DFT results

HSE06 gives the Zn_Al-v_N complex in wurtzite AlN (charge -1, spin 1/2, about Cs symmetry, nucleus: N with 4 Al at 1.88 to 1.90 Å, 3.72 Å from the atom with the most spin, mean of 2 alike) a principal component of A(¹⁴N) with the smallest absolute value of 11.1 MHz, a ¹⁴N HFC principal value A_ii (second largest in magnitude) of 11.2 MHz, an A(¹⁴N) principal value (largest in magnitude) of 15.1 MHz and a core contribution to A_iso(¹⁴N) of -0.97 MHz.

HSE06 predicts that Be on Ga's site next to interstitial F in wurtzite GaN [P63mc] (charge -1, spin 1/2, about Cs symmetry, nucleus: N with 4 Ga at 1.92 to 1.97 Å, 2.64 Å from the atom with the most spin) has a principal component of A(¹⁴N) with the smallest absolute value of 13.3 MHz, a ¹⁴N HFC principal value A_ii (second largest in magnitude) of 13.4 MHz, an A(¹⁴N) principal value (largest in magnitude) of 25.6 MHz and a core contribution to A_iso(¹⁴N) of -3.80 MHz.